DFT results

Calculations on AgLiS [Cmcm] with LDA yield a lattice constant a of 4.507 Å, a lattice constant b of 6.407 Å, a density of 4.751 g/cm³, a mean distance to the nearest neighbour of 2.369 Å, a shortest distance from Li to its first shell of neighbours of 2.392 Å and a longest distance from Li to its first shell of neighbours of 2.402 Å.

With PBEsol, we obtain for HfNb3Si4 [Pm] (+1.2% uniaxial strain along [100]) a density of states within about 0.2 eV of the Fermi level of 0.526 states/eV per atom.

With LDA, we obtain for GeSi2O6 [C2] (+1.2% uniaxial strain along [001]) a mean electron effective mass of 0.59 m_e.

Calculations on In2GaAlSe6 [P-6m2] with MACE-MPA-0 (machine-learned potential) yield a volume of 25.3 Å³/atom.

Calculations on LaSm3Fe4O12 [Pm] with PBE+U yield a volume of 12.1 Å³/atom.

With PBE, we obtain for FePtGe2 [P21] ((001) plane strained biaxially by +2.4%) a net magnetic moment of 0.00 μB/atom.

Calculations on Si5C4Ge [I-4] ((001) plane strained biaxially by -0.5%) with PBE yield an energy relative to the unstrained cell of 0.626 meV/atom and a mean in-plane stress, positive in tension of -1.681 GPa.

Calculations on LiInO2 [I41/amd] (+3.6% biaxial (001) strain at constant perpendicular cell length) with PET-MAD-S 1.6 (machine-learned potential) yield an energy relative to the unstrained cell of 26.57 meV/atom and a mean in-plane stress, positive in tension of 9.739 GPa.